Ni3Fe2 (space group C2/m)
functional: DFT (r2SCAN)
ε2^inter(3 eV): 16
ε2^inter(5 eV): 5.2